Relaxed structures from a DFT study of these cases:
- bulk wurtzite Al0.67Sc0.33N; ordered alloy with zigzag chains of the rarer cation, stress-free
- bulk fcc Pt; stress-free
- a shorted capacitor of wurtzite Al0.67Sc0.33N (0001) between Pt(111) electrodes; 8 cation planes thick, ordered alloy with zigzag chains of the rarer cation, fcc Pt strained to fit the film, abrupt single-domain model

They can include metastable forms, forms that only their symmetry keeps from distorting, and reference structures, such as a clean host or a free molecule. Many lattices were held, and may come from another functional. Learned potentials proposed many of the starting structures, and made any amorphous part.

A periodic stack of film and electrode (32 Al, 49 N, 40 Pt and 16 Sc atoms), relaxed in r2SCAN+rVV10 with its third lattice vector free:
137
Lattice="5.6364 0 0 0 9.8101 0 1.6199 -0.7809 31.5889" pbc="T T T"
Al 2.888 1.695 0.02
Al 2.878 8.178 0.025
Al 0.063 3.245 0.074
Al 0.056 6.62 0.074
N 2.967 1.799 1.9
N 0.158 3.116 1.94
N 0.153 6.753 1.94
N 2.962 8.075 1.902
N 5.556 0.03 1.996
N 2.707 4.938 2.028
Sc 4.812 4.934 2.328
Sc 1.98 0.033 2.433
Al 4.75 1.679 2.496
Al 1.937 3.257 2.498
Al 1.933 6.616 2.499
Al 4.746 8.192 2.498
N 4.678 1.79 4.379
N 1.869 3.158 4.379
N 1.868 6.717 4.38
N 4.676 8.083 4.38
N 4.904 4.936 4.539
N 2.077 0.033 4.581
Sc 5.634 0.031 4.942
Sc 2.829 4.937 4.89
Al 2.899 1.712 4.982
Al 5.714 3.258 4.952
Al 5.713 6.615 4.953
Al 2.897 8.163 4.983
N 5.792 3.155 6.842
N 5.792 6.718 6.843
N 2.976 1.812 6.861
N 2.975 8.062 6.862
N 5.562 0.031 7.087
N 2.745 4.936 7.056
Sc 2.022 0.032 7.386
Sc 4.835 4.936 7.368
Al 4.752 1.723 7.466
Al 1.931 3.255 7.455
Al 1.931 6.618 7.456
Al 4.752 8.15 7.466
N 4.672 1.819 9.342
N 1.853 3.152 9.335
N 1.853 6.717 9.336
N 4.672 8.051 9.343
N 2.092 0.03 9.549
N 4.908 4.934 9.539
Sc 5.629 0.03 9.845
Sc 2.814 4.934 9.847
Al 2.897 1.718 9.948
Al 5.716 3.252 9.948
Al 5.716 6.616 9.948
Al 2.897 8.151 9.947
N 2.975 1.817 11.825
N 5.794 3.145 11.826
N 5.794 6.719 11.825
N 2.975 8.047 11.825
N 5.551 0.028 12.016
N 2.734 4.931 12.018
Sc 2.011 0.028 12.313
Sc 4.83 4.932 12.32
Al 4.748 1.71 12.434
Al 1.93 3.25 12.437
Al 1.931 6.613 12.434
Al 4.75 8.155 12.431
N 4.673 1.81 14.316
N 1.854 3.146 14.319
N 1.856 6.714 14.315
N 4.676 8.053 14.313
N 2.093 0.026 14.468
N 4.912 4.929 14.47
Sc 5.648 0.027 14.805
Sc 2.83 4.93 14.806
Al 2.892 1.695 14.914
Al 5.708 3.259 14.916
Al 5.71 6.6 14.909
Al 2.893 8.166 14.907
N 2.959 1.793 16.802
N 5.777 3.158 16.803
N 5.778 6.698 16.793
N 2.964 8.062 16.79
N 5.538 0.027 16.965
N 2.72 4.928 16.963
Sc 1.995 0.016 17.423
Al 4.743 1.699 17.416
Al 1.927 3.254 17.407
Sc 4.812 4.93 17.426
Al 1.928 6.604 17.398
Al 4.749 8.159 17.4
Pt 5.858 0.091 19.789
Pt 1.641 2.545 19.823
Pt 4.452 2.524 19.814
Pt 3.041 4.992 19.793
Pt 1.634 7.43 19.766
Pt 4.458 7.456 19.81
Pt 3.058 0.09 19.895
Pt 5.876 4.981 19.898
Pt 5.846 1.686 22.125
Pt 1.642 4.134 22.146
Pt 4.438 4.169 22.131
Pt 3.025 6.601 22.08
Pt 5.86 6.627 22.106
Pt 1.61 9.045 22.092
Pt 4.45 9.06 22.14
Pt 3.037 1.705 22.151
Pt 1.628 5.782 24.332
Pt 4.441 5.855 24.338
Pt 3.038 8.237 24.338
Pt 1.627 0.842 24.358
Pt 4.451 0.876 24.394
Pt 3.054 3.326 24.391
Pt 5.861 3.33 24.369
Pt 5.867 8.233 24.363
Pt 3.108 5.044 26.55
Pt 5.809 0.021 26.601
Pt 3.075 0.066 26.619
Pt 1.646 2.346 26.623
Pt 4.504 2.457 26.62
Pt 5.799 5.105 26.564
Pt 1.68 7.401 26.59
Pt 4.456 7.48 26.675
N 1.625 4.125 27.408
Pt 4.453 4.164 28.683
Pt 1.626 9.045 28.666
Pt 5.949 1.552 29.001
Pt 3.15 1.837 29.02
Pt 3.135 6.475 29.011
Pt 5.947 6.742 29.013
Pt 4.274 9.034 29.063
Pt 7.058 4.136 29.334
N 6.252 1.093 31.019
N 3.423 2.302 31.038
N 3.411 6.013 31.035
N 6.241 7.208 31.022
N 3.788 -0.748 31.171
Sc 1.636 -0.754 31.36
Sc 4.432 4.158 31.397
N 6.563 4.15 31.439
